Computed values

crystal & space group & system & functional & remark & substitution energy E$_{sub}$ [eV] \\
\hline
AsB$_{6}$P$_{5}$ & #8 & C replacing P ($\mathrm{C_{P}}$) (site 4 of 5), site fraction 1/15 & PBEsol+D3(BJ) & doubtful: it includes the strain energy of another functional's geometry & 2.3 \\
ordered Hf$_{0.5}$Zr$_{0.5}$Se$_{1.5}$S$_{1.5}$ & #6 & O replacing S ($\mathrm{O_{S}}$) (site 3 of 3), site fraction 1/12 & PBE+D3(BJ) & doubtful & -1.1 \\